DFT results

ZrLaKO4 in P4/nmm, No. 129 was studied in MACE-MPA-0 (machine-learned potential), where its atomic volume equals 17 Å³ per atom.